Simulation summary

Ce2N6ReTi (P2_1/c, #14); r²SCAN; calculated band gap with spin-orbit coupling 0.00 eV